r2SCAN gives Ba2Pt4Ga3Al (P-4m2) a real part of the dielectric function at 633 nm of -9.7 and an imaginary part of the dielectric function at 633 nm of 14.